Calculations on RbNiCl$_3$ in #194 with revPBE yield a highest spin magnetic moment among all atomic sites of 1.500 μB. When it is measured, the ordered moment is 1.6 μB (for Ni, extrapolated to 0 K).